{"formula": "TaMoN", "sg": "P4/nmm", "case": "relaxed using the r2SCAN functional", "xc": "r2SCAN + SOC", "remark": "the lattice has imaginary phonons at 295 K in one or more functionals", "ballistic-limit conductance per cross-sectional area, current crossing the (001) plane [×10¹⁵ S/m²]": 0.186, "ballistic-limit conductance per cross-sectional area, current crossing the (100) plane [×10¹⁵ S/m²]": 0.718, "ballistic-limit conductance per cross-sectional area, current crossing the (110) plane [×10¹⁵ S/m²]": 0.617, "ballistic-limit conductance per cross-sectional area, current crossing the (101) plane [×10¹⁵ S/m²]": 0.670, "ballistic-limit conductance per cross-sectional area, current crossing the (111) plane [×10¹⁵ S/m²]": 0.600}
{"formula": "L12 Cu₃Au", "sg": "Pm3̄m", "case": "relaxed using the r2SCAN functional", "xc": "r2SCAN + SOC", "ballistic-limit conductance per cross-sectional area, current crossing the (001) plane [×10¹⁵ S/m²]": 0.737, "ballistic-limit conductance per cross-sectional area, current crossing the (110) plane [×10¹⁵ S/m²]": 0.788, "ballistic-limit conductance per cross-sectional area, current crossing the (111) plane [×10¹⁵ S/m²]": 0.787}
{"formula": "potarite (PdHg)", "sg": "P4/mmm", "case": "r2SCAN structure", "xc": "DFT-PBEsol", "ballistic-limit conductance per cross-sectional area, current crossing the (001) plane [×10¹⁵ S/m²]": 0.765, "ballistic-limit conductance per cross-sectional area, current crossing the (100) plane [×10¹⁵ S/m²]": 0.589, "ballistic-limit conductance per cross-sectional area, current crossing the (110) plane [×10¹⁵ S/m²]": 0.492, "ballistic-limit conductance per cross-sectional area, current crossing the (101) plane [×10¹⁵ S/m²]": 0.589, "ballistic-limit conductance per cross-sectional area, current crossing the (111) plane [×10¹⁵ S/m²]": 0.577}
{"formula": "copper disulphide", "sg": "Pnnm", "xc": "DFT-HSE06", "remark": "not checked against measurements", "ballistic-limit conductance per cross-sectional area, current crossing the (111) plane [×10¹⁵ S/m²]": 0.620, "orientation-averaged ballistic conductance per unit area [×10¹⁵ S/m²]": 0.615}
{"formula": "La₂Zn₅Pb", "sg": "Cmcm", "case": "at the r2SCAN equilibrium geometry, lattice constants ordered a < c < b", "xc": "DFT-PBEsol", "ballistic-limit conductance per cross-sectional area, current crossing the (111) plane [×10¹⁵ S/m²]": 0.331}
{"formula": "SrCu₂Si₂", "sg": "I4/mmm", "xc": "DFT-HSE06", "remark": "not checked against measurements", "ballistic-limit conductance per cross-sectional area, current crossing the (001) plane [×10¹⁵ S/m²]": 0.667, "ballistic-limit conductance per cross-sectional area, current crossing the (100) plane [×10¹⁵ S/m²]": 0.568, "ballistic-limit conductance per cross-sectional area, current crossing the (110) plane [×10¹⁵ S/m²]": 0.553, "ballistic-limit conductance per cross-sectional area, current crossing the (101) plane [×10¹⁵ S/m²]": 0.587, "ballistic-limit conductance per cross-sectional area, current crossing the (111) plane [×10¹⁵ S/m²]": 0.564, "orientation-averaged ballistic conductance per unit area [×10¹⁵ S/m²]": 0.601}
{"formula": "Ni₂CuSn", "sg": "Fm3̄m", "case": "relaxed using the r2SCAN functional", "xc": "DFT-HSE06", "remark": "the lattice has imaginary phonons at 295 K in one or more functionals", "ballistic-limit conductance per cross-sectional area, current crossing the (001) plane [×10¹⁵ S/m²]": 1.06, "ballistic-limit conductance per cross-sectional area, current crossing the (110) plane [×10¹⁵ S/m²]": 1.04, "ballistic-limit conductance per cross-sectional area, current crossing the (111) plane [×10¹⁵ S/m²]": 1.08}
{"formula": "Au₃In₂", "sg": "P3̄m1", "case": "relaxed using the r2SCAN functional", "xc": "DFT-PBEsol", "remark": "the lattice has imaginary phonons at 295 K in one or more functionals", "ballistic-limit conductance per cross-sectional area, current crossing the (0001) plane [×10¹⁵ S/m²]": 0.540, "ballistic-limit conductance per cross-sectional area, current crossing the (101̄0) plane [×10¹⁵ S/m²]": 0.620, "ballistic-limit conductance per cross-sectional area, current crossing the (112̄0) plane [×10¹⁵ S/m²]": 0.604, "ballistic-limit conductance per cross-sectional area, current crossing the (101̄1) plane [×10¹⁵ S/m²]": 0.617}
{"formula": "Mg5In2", "sg": "Ibam", "case": "r2SCAN structure, axes c < a < b", "xc": "DFT-HSE06", "ballistic-limit conductance per cross-sectional area, current crossing the (001) plane [×10¹⁵ S/m²]": 0.434, "ballistic-limit conductance per cross-sectional area, current crossing the (100) plane [×10¹⁵ S/m²]": 0.450, "ballistic-limit conductance per cross-sectional area, current crossing the (010) plane [×10¹⁵ S/m²]": 0.498, "ballistic-limit conductance per cross-sectional area, current crossing the (110) plane [×10¹⁵ S/m²]": 0.471, "ballistic-limit conductance per cross-sectional area, current crossing the (101) plane [×10¹⁵ S/m²]": 0.457, "ballistic-limit conductance per cross-sectional area, current crossing the (011) plane [×10¹⁵ S/m²]": 0.444}
{"formula": "Al₂NiSc", "sg": "Cmcm", "xc": "DFT-PBEsol", "remark": "not checked against measurements", "ballistic-limit conductance per cross-sectional area, current crossing the (001) plane [×10¹⁵ S/m²]": 0.354, "ballistic-limit conductance per cross-sectional area, current crossing the (100) plane [×10¹⁵ S/m²]": 0.560, "ballistic-limit conductance per cross-sectional area, current crossing the (010) plane [×10¹⁵ S/m²]": 0.424, "ballistic-limit conductance per cross-sectional area, current crossing the (110) plane [×10¹⁵ S/m²]": 0.564, "ballistic-limit conductance per cross-sectional area, current crossing the (101) plane [×10¹⁵ S/m²]": 0.514, "ballistic-limit conductance per cross-sectional area, current crossing the (011) plane [×10¹⁵ S/m²]": 0.408}
{"formula": "LaNi₄Si", "sg": "Cmmm", "case": "r2SCAN cell and atomic positions, with b > a > c", "xc": "LAK", "ballistic-limit conductance per cross-sectional area, current crossing the (001) plane [×10¹⁵ S/m²]": 0.609, "ballistic-limit conductance per cross-sectional area, current crossing the (100) plane [×10¹⁵ S/m²]": 0.494, "ballistic-limit conductance per cross-sectional area, current crossing the (010) plane [×10¹⁵ S/m²]": 0.660, "ballistic-limit conductance per cross-sectional area, current crossing the (110) plane [×10¹⁵ S/m²]": 0.552, "ballistic-limit conductance per cross-sectional area, current crossing the (101) plane [×10¹⁵ S/m²]": 0.564, "ballistic-limit conductance per cross-sectional area, current crossing the (011) plane [×10¹⁵ S/m²]": 0.643}
{"formula": "D019 MoIr₃", "xc": "DFT-HSE06", "remark": "not checked against measurements", "ballistic-limit conductance per cross-sectional area, current crossing the (0001) plane [×10¹⁵ S/m²]": 0.745, "ballistic-limit conductance per cross-sectional area, current crossing the (101̄0) plane [×10¹⁵ S/m²]": 0.735, "ballistic-limit conductance per cross-sectional area, current crossing the (112̄0) plane [×10¹⁵ S/m²]": 0.730, "ballistic-limit conductance per cross-sectional area, current crossing the (101̄1) plane [×10¹⁵ S/m²]": 0.824, "orientation-averaged ballistic conductance per unit area [×10¹⁵ S/m²]": 0.784}
{"formula": "TaRuSi", "sg": "Ima2", "case": "r2SCAN cell and atomic positions, with b > a > c", "xc": "DFT-r2SCAN", "ballistic-limit conductance per cross-sectional area, current crossing the (111) plane [×10¹⁵ S/m²]": 0.311}
{"formula": "fluorite-type cobalt disilicide", "xc": "DFT-r2SCAN", "remark": "not checked against measurements", "ballistic-limit conductance per cross-sectional area, current crossing the (001) plane [×10¹⁵ S/m²]": 0.790, "ballistic-limit conductance per cross-sectional area, current crossing the (110) plane [×10¹⁵ S/m²]": 0.799, "ballistic-limit conductance per cross-sectional area, current crossing the (111) plane [×10¹⁵ S/m²]": 0.826, "orientation-averaged ballistic conductance per unit area [×10¹⁵ S/m²]": 0.804}
{"formula": "BaZnPb", "sg": "P6₃/mmc", "case": "relaxed using the r2SCAN functional", "xc": "DFT-HSE06", "remark": "its Fermi surface is small, so slight doping could change this greatly", "ballistic-limit conductance per cross-sectional area, current crossing the (0001) plane [×10¹⁵ S/m²]": 0.0243, "ballistic-limit conductance per cross-sectional area, current crossing the (101̄0) plane [×10¹⁵ S/m²]": 0.0461, "ballistic-limit conductance per cross-sectional area, current crossing the (112̄0) plane [×10¹⁵ S/m²]": 0.0467, "ballistic-limit conductance per cross-sectional area, current crossing the (101̄1) plane [×10¹⁵ S/m²]": 0.0440}
{"formula": "Ca₃Al₂Ge₂", "sg": "Immm", "case": "r2SCAN-relaxed structure, a < b < c", "xc": "DFT-r2SCAN", "ballistic-limit conductance per cross-sectional area, current crossing the (111) plane [×10¹⁵ S/m²]": 0.250}
{"formula": "Ca₂MgPt₂", "sg": "Immm", "case": "r2SCAN-relaxed structure, a < b < c", "xc": "r2SCAN + SOC", "ballistic-limit conductance per cross-sectional area, current crossing the (001) plane [×10¹⁵ S/m²]": 0.361, "ballistic-limit conductance per cross-sectional area, current crossing the (100) plane [×10¹⁵ S/m²]": 0.494, "ballistic-limit conductance per cross-sectional area, current crossing the (010) plane [×10¹⁵ S/m²]": 0.516, "ballistic-limit conductance per cross-sectional area, current crossing the (110) plane [×10¹⁵ S/m²]": 0.511, "ballistic-limit conductance per cross-sectional area, current crossing the (101) plane [×10¹⁵ S/m²]": 0.496, "ballistic-limit conductance per cross-sectional area, current crossing the (011) plane [×10¹⁵ S/m²]": 0.487}
{"formula": "SrHg₂", "sg": "Imma", "case": "r2SCAN-relaxed structure, a < b < c", "xc": "DFT-HSE06", "ballistic-limit conductance per cross-sectional area, current crossing the (001) plane [×10¹⁵ S/m²]": 0.385, "ballistic-limit conductance per cross-sectional area, current crossing the (100) plane [×10¹⁵ S/m²]": 0.386, "ballistic-limit conductance per cross-sectional area, current crossing the (010) plane [×10¹⁵ S/m²]": 0.387, "ballistic-limit conductance per cross-sectional area, current crossing the (110) plane [×10¹⁵ S/m²]": 0.425, "ballistic-limit conductance per cross-sectional area, current crossing the (101) plane [×10¹⁵ S/m²]": 0.395, "ballistic-limit conductance per cross-sectional area, current crossing the (011) plane [×10¹⁵ S/m²]": 0.428}
{"formula": "h-zirconium ruthenium phosphide", "case": "relaxed using the r2SCAN functional", "xc": "DFT-r2SCAN", "ballistic-limit conductance per cross-sectional area, current crossing the (0001) plane [×10¹⁵ S/m²]": 0.739, "ballistic-limit conductance per cross-sectional area, current crossing the (101̄0) plane [×10¹⁵ S/m²]": 0.282, "ballistic-limit conductance per cross-sectional area, current crossing the (112̄0) plane [×10¹⁵ S/m²]": 0.281, "ballistic-limit conductance per cross-sectional area, current crossing the (101̄1) plane [×10¹⁵ S/m²]": 0.647}
{"formula": "AuTlSb", "sg": "Pna2₁", "case": "r2SCAN cell and atomic positions, with b > a > c", "xc": "DFT-HSE06", "remark": "without dispersion, so weakly bound layers or chains may lie too far apart", "ballistic-limit conductance per cross-sectional area, current crossing the (111) plane [×10¹⁵ S/m²]": 0.102}
{"formula": "TiIrGe", "sg": "Pnma", "case": "r2SCAN structure, axes b < a < c", "xc": "LAK", "ballistic-limit conductance per cross-sectional area, current crossing the (111) plane [×10¹⁵ S/m²]": 0.419}
{"formula": "Ba₂MgIr₄Ge₄", "sg": "Cmcm", "case": "crystal structure from r2SCAN, cell edges b, a, c in order of increasing length", "xc": "LAK", "ballistic-limit conductance per cross-sectional area, current crossing the (111) plane [×10¹⁵ S/m²]": 0.191}
{"formula": "Mg₂Ru₅B₄", "sg": "Pbam", "case": "r2SCAN cell and atomic positions, with b > a > c", "xc": "LAK", "ballistic-limit conductance per cross-sectional area, current crossing the (111) plane [×10¹⁵ S/m²]": 0.506}
{"formula": "SrMg₂Pd", "sg": "Cmcm", "case": "at the r2SCAN equilibrium geometry, lattice constants ordered a < c < b", "xc": "DFT-PBEsol", "ballistic-limit conductance per cross-sectional area, current crossing the (111) plane [×10¹⁵ S/m²]": 0.477}
{"formula": "BaAg₂As₂", "sg": "I4/mmm", "case": "relaxed using the r2SCAN functional", "xc": "DFT-PBEsol", "ballistic-limit conductance per cross-sectional area, current crossing the (001) plane [×10¹⁵ S/m²]": 0.362, "ballistic-limit conductance per cross-sectional area, current crossing the (100) plane [×10¹⁵ S/m²]": 0.210, "ballistic-limit conductance per cross-sectional area, current crossing the (110) plane [×10¹⁵ S/m²]": 0.221, "ballistic-limit conductance per cross-sectional area, current crossing the (101) plane [×10¹⁵ S/m²]": 0.236, "ballistic-limit conductance per cross-sectional area, current crossing the (111) plane [×10¹⁵ S/m²]": 0.232}
{"formula": "Zr₃Pd₄", "sg": "R3̄", "case": "relaxed using the r2SCAN functional", "xc": "LAK", "ballistic-limit conductance per cross-sectional area, current crossing the (0001) plane [×10¹⁵ S/m²]": 0.436, "ballistic-limit conductance per cross-sectional area, current crossing the (101̄0) plane [×10¹⁵ S/m²]": 0.304, "ballistic-limit conductance per cross-sectional area, current crossing the (112̄0) plane [×10¹⁵ S/m²]": 0.303, "ballistic-limit conductance per cross-sectional area, current crossing the (101̄1) plane [×10¹⁵ S/m²]": 0.413}
{"formula": "TiNi₂Cu", "sg": "Pmmn", "case": "a < b setting", "xc": "RPBE", "remark": "not checked against measurements", "ballistic-limit conductance per cross-sectional area, current crossing the (111) plane [×10¹⁵ S/m²]": 0.626, "orientation-averaged ballistic conductance per unit area [×10¹⁵ S/m²]": 0.630}
{"formula": "Lu₂Au", "sg": "Pnma", "case": "crystal structure from r2SCAN, cell edges b, a, c in order of increasing length", "xc": "DFT-HSE06", "ballistic-limit conductance per cross-sectional area, current crossing the (111) plane [×10¹⁵ S/m²]": 0.222}
{"formula": "AgMo₆S₈ Chevrel phase", "case": "relaxed using the r2SCAN functional", "xc": "LAK", "ballistic-limit conductance per cross-sectional area, current crossing the (0001) plane [×10¹⁵ S/m²]": 0.248, "ballistic-limit conductance per cross-sectional area, current crossing the (101̄0) plane [×10¹⁵ S/m²]": 0.211, "ballistic-limit conductance per cross-sectional area, current crossing the (112̄0) plane [×10¹⁵ S/m²]": 0.211, "ballistic-limit conductance per cross-sectional area, current crossing the (101̄1) plane [×10¹⁵ S/m²]": 0.218}
{"formula": "Pd₁₃Tl₉", "sg": "P3̄m1", "case": "relaxed using the r2SCAN functional", "xc": "r2SCAN + SOC", "ballistic-limit conductance per cross-sectional area, current crossing the (0001) plane [×10¹⁵ S/m²]": 0.269, "ballistic-limit conductance per cross-sectional area, current crossing the (101̄0) plane [×10¹⁵ S/m²]": 0.273, "ballistic-limit conductance per cross-sectional area, current crossing the (112̄0) plane [×10¹⁵ S/m²]": 0.269, "ballistic-limit conductance per cross-sectional area, current crossing the (101̄1) plane [×10¹⁵ S/m²]": 0.277}
{"formula": "Sr₂Cu₂O₅", "sg": "Pbam", "case": "r2SCAN cell and atomic positions, with b > a > c", "xc": "r2SCAN + SOC", "remark": "it has a gap, or nearly one, in some functional, so may be no metal", "ballistic-limit conductance per cross-sectional area, current crossing the (111) plane [×10¹⁵ S/m²]": 0.172}
{"formula": "MoCoB", "sg": "Pnma", "case": "r2SCAN structure, axes b < a < c", "xc": "LAK", "ballistic-limit conductance per cross-sectional area, current crossing the (001) plane [×10¹⁵ S/m²]": 0.186, "ballistic-limit conductance per cross-sectional area, current crossing the (100) plane [×10¹⁵ S/m²]": 0.180, "ballistic-limit conductance per cross-sectional area, current crossing the (010) plane [×10¹⁵ S/m²]": 0.248, "ballistic-limit conductance per cross-sectional area, current crossing the (110) plane [×10¹⁵ S/m²]": 0.232, "ballistic-limit conductance per cross-sectional area, current crossing the (101) plane [×10¹⁵ S/m²]": 0.187, "ballistic-limit conductance per cross-sectional area, current crossing the (011) plane [×10¹⁵ S/m²]": 0.245}